Computed values

| formula | case | method | remark | result |
|---|---|---|---|---|
| aqueous hydrolysis of SiH3-OH at the Si–O linkage | associative pathway in pure water, 3 extra explicit H2O | DLPNO-CCSD(T)/CBS//B3LYP-D4 plus ωB97M-V/SMD solvation | this method missed its lab check; in ωB97M-V/SMD it lies below a neighboring minimum, so is no barrier from that side | Gibbs energy change at 25 °C on going from the separated reactants to transition state 1 (Si-O formation accompanied by 2 H transfers) 107.3 kJ mol⁻¹; free energy of the second transition state (Si–O bond breaking and 2 hydrogen transfers) with respect to the isolated reactants at 25 °C 107.0 kJ mol⁻¹ |
| silicon nitride wet-etch step in which water, aided by H3PO4, cleaves the Si-N bond of the model cluster Si(NH2)F2-N(SiH3)2 in aqueous solution | with 3 extra explicit water molecules and 1 M etchant, via an associative route | r²SCAN-D4/SMD//B3LYP-D4 | this method missed its lab check | Gibbs free energy of the first transition state (Si-O bond formation) relative to the separated reactants at 25 °C 32.0 kJ mol⁻¹ |
| aqueous oxidation of the Si-H bond of Si(OSiH3)3-H (a cluster model of silicon's native oxide) by H2SO5 | stepwise oxidation mechanism, with 3 additional explicit waters, etchant as a preformed complex at 1 M | r²SCAN-D4/SMD//B3LYP-D4 | this method missed its lab check; a structure keeps a stray imaginary mode | Gibbs energy change at 25 °C on going from the separated reactants to transition state 1 (Si-O formation accompanied by 2 H transfers) 86.3 kJ mol⁻¹ |
| aqueous-phase attack of the HF2⁻ ion that cleaves the Si–N bond of Si(NHSiH3)(OH)2-NHSiH3 (a cluster representing silicon nitride) | with 3 extra explicit water molecules and 1 M etchant, via an associative route | ωB97M-V/C-PCM//B3LYP-D4 | this method missed its lab check | Gibbs free energy of the first transition state (Si-F bond formation) relative to the separated reactants at 25 °C 56.6 kJ mol⁻¹; ΔG for forming the first intermediate, an adduct, from the separate reactants at 25 °C 25.8 kJ mol⁻¹; free energy of the second transition state (2 hydrogen transfers) with respect to the isolated reactants at 25 °C 61.8 kJ mol⁻¹; ΔG(IM2) relative to isolated reactants (adduct, T = 25 °C) 12.8 kJ mol⁻¹; Gibbs free energy of the third intermediate (adduct) relative to the separated reactants at 25 °C 11.7 kJ mol⁻¹ |
| the aqueous cleavage of the Si-O bond of Si(OSi(OH)3)(OH)2-OSi(OH)3 (a cluster model of SiO2) by water (helped by H3PO4) | 3 further explicit waters, etchant at 1 mol/L, associative path | ωB97M-V/SMD//B3LYP-D4 | this method missed its lab check; in ωB97M-V/SMD it lies below a neighboring minimum, so is no barrier from that side | Gibbs free energy of the first transition state (Si-O bond formation) relative to the separated reactants at 25 °C 52.5 kJ mol⁻¹ |
| aqueous cleavage of the Ge-O bond of Ge(GeH3)3-OGeH3 (a cluster model of germanium's native oxide) by F⁻ | with 3 extra explicit water molecules and 1 M etchant, via an associative route | PBE0-D3(BJ)/SMD//B3LYP-D4 | this method missed its lab check; no saddle was found, so a constrained structure stands in for it | Gibbs free energy of the first transition state (Ge-F bond formation) relative to the separated reactants at 25 °C 69.8 kJ mol⁻¹; free energy of the second transition state (Ge–O bond breaking) relative to the isolated reactants at 25 °C 84.0 kJ mol⁻¹ |
| the aqueous cleavage of the Si-C bond of SiF3-C(SiH3)3 (a cluster model of SiC or SiCO) by F⁻ | 3 further explicit waters, etchant at 1 mol/L, associative path | PBE0-D3(BJ)/SMD//B3LYP-D4 | this method missed its lab check; no saddle was found, so a constrained structure stands in for it; in ωB97M-V/SMD it lies below a neighboring minimum, so is no barrier from that side | Gibbs free energy of the first transition state (Si-F bond formation) relative to the separated reactants at 25 °C 40.9 kJ mol⁻¹ |
| aqueous oxidation of the Si-B bond of SiF3-BH3⁻ (a cluster model of boron-doped silicon) by peracetic acid | reactants plus 3 explicit H2O, etchant conc. 1 M, multistep oxidative route | LC-ωPBE-D3(BJ)/SMD//B3LYP-D4 | this method missed its lab check; in ωB97M-V/SMD it lies below a neighboring minimum, so is no barrier from that side | Gibbs energy change at 25 °C on going from the separated reactants to transition state 1 (Si-O formation accompanied by 2 H transfers) 95.4 kJ mol⁻¹ |
| oxidation of Si(SiH3)2F-H at its Si-H bond by H2O2 with added NH3 in aqueous solution (cluster model of Si) | stepwise oxidation mechanism, with 3 additional explicit waters, etchant as a preformed complex at 1 M | LC-ωPBE-D3(BJ)/SMD//B3LYP-D4 | this method missed its lab check; no saddle was found, so a constrained structure stands in for it | ΔG‡(TS1) vs. separated reactants (Si–O formation + H transfer, 25 °C) 34.6 kJ mol⁻¹ |
| oxidation of the Si-Si bond in the silicon cluster model Si(SiH3)(OH)2-SiH3 by H2O2 in aqueous solution | reactants plus 2 explicit H2O, etchant conc. 1 M, multistep oxidative route | DLPNO-CCSD(T)/CBS//B3LYP-D4 plus ωB97M-V/SMD solvation | this method missed its lab check; in ωB97M-V/SMD it lies below a neighboring minimum, so is no barrier from that side | Gibbs energy change at 25 °C on going from the separated reactants to transition state 1 (Si-O formation accompanied by 2 H transfers) 88.7 kJ mol⁻¹; ΔG of TS2 vs. separated reactants (H transfer, 25 °C) 84.2 kJ mol⁻¹ |
| the aqueous cleavage of the Si-O bond of SiF3-OSiH3 (a cluster model of SiO2) by F⁻ | 4 further explicit waters, etchant at 1 mol/L, associative path | ωB97M-V/SMD//B3LYP-D4 | this method missed its lab check; no saddle was found, so a constrained structure stands in for it | Gibbs free energy of the first transition state (Si-F bond formation) relative to the separated reactants at 25 °C 24.0 kJ mol⁻¹ |
| the aqueous cleavage of the Si-N bond of Si(SiH3)2(NH2)-NHSiH3 (a cluster model of silicon-rich nitride) by H3PO4 | 3 further explicit waters, etchant at 1 mol/L, associative path | ωB97M-V/SMD//B3LYP-D4 | this method missed its lab check; no saddle was found, so a constrained structure stands in for it | Gibbs free energy of the first transition state (Si-O bond formation) relative to the separated reactants at 25 °C 19.1 kJ mol⁻¹; relative Gibbs energy of TS3 (Si-N scission, 25 °C, separated reactants = 0) -9.8 kJ mol⁻¹ |
| the aqueous cleavage of the Al-O bond of Al(OH)F(H2O)-OAl(OH)2(H2O) (a cluster model of Al2O3) by HF with H3O⁺ | 3 further explicit waters, etchant at 1 mol/L, its parts already together, a path on which the metal first binds the new group | LC-ωPBE-D3(BJ)/SMD//B3LYP-D4 | this method missed its lab check; includes the metal's uptake of water; the metal may hold too few waters; forms with a further bridge, which can be much lower, were left out | Gibbs free energy of the first transition state (Al-F bond formation) relative to the separated reactants at 25 °C -53.8 kJ mol⁻¹; free energy of the second transition state (Al–O bond breaking) relative to the isolated reactants at 25 °C -62.0 kJ mol⁻¹; ΔG(separated reactants → product complex) at 25 °C -83.9 kJ mol⁻¹ |
| reaction in which ClO⁻ in water oxidizes the silicon–silicon bond of the Si model cluster Si(SiH3)2F-SiH3 | reactants plus 3 explicit H2O, etchant conc. 1 M, multistep oxidative route | ωB97M-V/SMD//B3LYP-D4 | this method missed its lab check; no saddle was found, so a constrained structure stands in for it | Gibbs free energy of the first transition state (Si-O bond formation) relative to the separated reactants at 25 °C 33.6 kJ mol⁻¹ |
| aqueous cleavage of the Ge-Ge bond of Ge(OGeH3)2(GeH3)-GeH3 (a cluster model of germanium under its native oxide) by HF2⁻ | direct mechanism with no adduct intermediate, 3 additional explicit waters, etchant concentration 1 mol/L | ωB97M-V/SMD//B3LYP-D4 | this method missed its lab check; no saddle was found, so a constrained structure stands in for it | free energy of TS1 (forming Ge-F, breaking Ge-Ge) relative to isolated reactants at 25 °C 109.1 kJ mol⁻¹ |
| aqueous Si-O scission with the H3PO4/H3O⁺ pair as the etchant (Si(OH)2F-OSiH3 cluster for SiO2) | with 3 extra water molecules treated explicitly, 1 mol L⁻¹ preassembled etchant, via an associative pathway | PBE0-D3(BJ)/SMD//B3LYP-D4 | this method missed its lab check | Gibbs free energy of the first transition state (Si-O bond formation) relative to the separated reactants at 25 °C 50.7 kJ mol⁻¹; ΔG for forming the first intermediate, an adduct, from the separate reactants at 25 °C 30.8 kJ mol⁻¹; ΔG(IM2) relative to isolated reactants (adduct, T = 25 °C) 68.6 kJ mol⁻¹; ΔG(separated reactants → product complex) at 25 °C 29.7 kJ mol⁻¹ |